Calculated properties

At the r2SCAN+U level, Cd3CoO5 (space group P4/nmm) shows a formation enthalpy of -1.11 eV/atom.

At the HSE06 hybrid DFT level, TiMg4Si3O12 (space group P1) shows a formation enthalpy of -2.93 eV/atom.